DFT results

compound  space group  functional  volume per atom [A^3/atom]
Ba<sub>2</sub>Bi<sub>2</sub>Sn  Cmc2<sub>1</sub>  DFT-HSE06  40.4